Computed values

1. Ag2HgGeSe3S(010) (space group Cm): r²SCAN+rVV10 surface energy 0.46 J m⁻²
2. GeOS (space group I212121): Meep, on r²SCAN with the gap of HSE06 wire-grid polarizer extinction ratio at 193 nm 37.5 dB, optical transmission through the wire-grid polarizer (WGP) at 193 nm 29 %
3. K4CuIn5Se10 (space group C2): r²SCAN+rVV10 atomic volume 27.9 Å³ per atom
4. Ti2NbCN2 (space group P-3m1): r2SCAN heat of formation -1.49 eV atom⁻¹